DFT results

Cs3ZnCl5 (I4/mcm, No. 140) / r2SCAN+rVV10 / magnetic moment per atom: 0.0 μB/atom
CsRhO2 (C2/m) / r2SCAN+rVV10 / atomic volume: 23 Å³ per atom
Ni4PdPt (P4/mmm, No. 123) / r2SCAN / largest atomic magnetic moment: 0.93 μB / magnetisation μ0M: 0.64 T / unsigned degree of spin polarisation at EF: 75 %
double perovskite Ba2FeMoO6 (Fm-3m, No. 225) / PBE / ρ: 6.46 g/cc / energy above the convex hull of competing phases: 39 meV/atom / cohesive energy of the solid: 5.66 eV per atom / density of states at the Fermi energy: 0.20 per eV per atom